Calculated properties

We ran GAM on ScBiAs2O8 (Pnc2) (remark: doubtful: it includes the strain energy of another functional's geometry) and found that its energy relative to the composition-weighted average of BiAsO4 and ScAsO4 in their Pbcn forms is 26.34 meV/atom.